Computed values

| compound | space group | system | method | remark | result |
|---|---|---|---|---|---|
| 2×1-reconstructed Si(100) slab with both atoms of every dimer singly F-terminated | - | C atom (bonded to H, 2 C and Zr; one of 5 alike) of intact adsorbed ZrCp(NMe2)3, coverage 0.85 per nm² | HSE06 ΔSCF on r2SCAN+rVV10 geometries | not checked against measurements; at best metastable, as a reacted form is lower | core-level C 1s binding-energy shift relative to C bonded to H, 2 C and Zr in gaseous ZrCp(NMe2)3 0.86 eV |
| AlH2(CH2CHCH2)* → AlH2* + CH2CHCH2* on Al-terminated Ni2Al3(10-11) | - | - | harmonic transition-state theory on optB88-vdW//rev-vdW-DF2 | the same calculation in rev-vdW-DF2 missed its lab check on barriers; the barrier may be too low, as DFT didn't follow the whole path | log10 of the forward rate constant in s⁻¹ at 200 °C 10.0; log10 of the forward rate constant in s⁻¹ at 300 °C 10.5; log10 of the forward rate constant in s⁻¹ at 400 °C 10.9; log10 of the reverse reaction rate per site in s⁻¹ at unit coverages and 300 °C 6.1; log₁₀ of the surface reaction probability per collision from the gas phase at 300 °C 0.0 |
| hafnium oxide (HfO2) | Pca2_1 | C_{O}, on the O site with 4 Hf neighbours at a mean 2.18 Å, net spin 0 μB at charge +6 and 1 μB at charge +5, in a metastable form at charge +6 | HSE06 | it has rearranged away from the named sites; one charge is never the lowest (negative U); an unsure charge correction; other motions may carry the capture; a lower structure may be missing; such barriers missed their lab check, and real ones can be far lower | Marcus-theory energy barrier to electron capture, initial charge +6 0.49 eV |
| 4H-silicon carbide | - | (Ti_{Si} + F_{C}) complex, in its lowest form at each charge | HSE06 | not checked against measurements | CTL (+3/+1) referenced to the valence band edge, cell volume changed hydrostatically by -1.5% 1.027 eV; CTL (+3/+1) referenced to the valence band edge, cell volume changed hydrostatically by +1.5% 1.042 eV; Fermi level above EV at which the stable charge state changes between +3 and +1, with -2% biaxial strain in the (001) plane 0.879 eV; Fermi level above EV at which the stable charge state changes between +3 and +1, with +2% biaxial strain in the (001) plane 1.020 eV; thermodynamic transition level (+3/+1) relative to the valence band maximum, uniaxial stress along [100] giving -1% strain, energetically preferred orientation 0.946 eV; thermodynamic transition level (+3/+1) relative to the valence band maximum, uniaxial stress along [100] giving +1% strain, energetically preferred orientation 1.010 eV |
| NbC | Fm-3m | Ag on C's site, rich limits set by the pure elements or spontaneous vacancies, ignoring other compounds | r2SCAN | not checked against measurements | defect formation energy of dissolved Ag, Nb-rich chemical potentials, bulk Ag reference 4.79 eV; defect formation energy of dissolved Ag, C-rich chemical potentials, bulk Ag reference 4.85 eV |
| non-crystalline In–Ga–Zn oxide with [In]:[Ga]:[Zn] = 1:4:1 | - | In atom (bonded to 5 O at 2.04 to 2.51 Å), defect-free, quenched sample 3 | LAK on r2SCAN geometries | such values missed their lab check, which had only other elements; a learned potential made the glass | ¹¹⁵In NQCC (C_Q) -291 MHz |
| O vacancy near the interface of SiO2 on both polar faces of 4H-SiC | - | 5.6 Å into the amorphous SiO2 from interface 2, the C face, (000-1), of 4H-SiC against SiO2, total charge 0, reaction: Si-Si + a free H atom → Si• + H-Si, or a bridge of H | r2SCAN + harmonic transition-state theory | one path at one site in one model; only H's modes are counted; no tunnelling; not checked against measurements | KIE (kH/kD) of the forward reaction at 125 °C 1.3; KIE (kH/kD) of the forward reaction at 400 °C 1.4; ratio of reverse rate constants for H and D, kr(H)/kr(D), at 125 °C 4.1; ratio of reverse rate constants for H and D, kr(H)/kr(D), at 400 °C 2.2 |
| HfBr* + H* → Hf* + HBr* on Hf/N-terminated HfN(100) | - | - | RPBE//rev-vdW-DF2 | freeing the products takes more than this barrier; probably too high; only an estimate, as no saddle converged; a reactant or product has no intact minimum | Ea relative to separately adsorbed reactants 3.13 eV |